Calculated properties

Calculations on Sn3MoS6Se2 [C2/m, No. 12] with rev-vdW-DF2 yield a density of states within about 0.4 eV of the Fermi energy of 0.525 states/eV per atom.
Calculations on AlNiCuMg [F-43m, No. 216] with HSE06 yield a lowest q = 0 optical phonon frequency ν_opt (minus sign if imaginary) of 127.9 1/cm.
With PBEsol, we obtain for Mo3TaW2 [Cmm2, No. 35] a formation energy per atom of 0.0 eV/atom.
With PBEsol, we obtain for BiLi2NaBr6 [R-3, No. 148] a Debye temperature from elastic constants of 148.1 K.